Calculated properties

Compound, Symmetry, Theory, Incompressibility [GPa]
S₅Ta₂, "Pbam, No. 55", PET-MAD-S 1.6 (machine-learned potential), 19
hafnium oxysulfide, "P2₁3, No. 198", DFT (PBE), 143
RuRhCo2, P3m1, SevenNet-l3i5 (machine-learned potential), 248
ordered AlAs₀.₅Sb₀.₅, "R3m, No. 160", PET-MAD-S 1.6 (machine-learned potential), 58
ordered Mg₀.₇₅Zn₀.₂₅O, "P4/mmm, No. 123", PBE+D3(BJ), 161
Cd₇Pb, "P4/mmm, No. 123", PET-OMat-S (machine-learned potential), 36
Al₅CuIr, "Cm, No. 8", SevenNet-l3i5 (machine-learned potential), 117
BiLiO₆Ti₂, "P4/mmm, No. 123", DFT (PBE), 178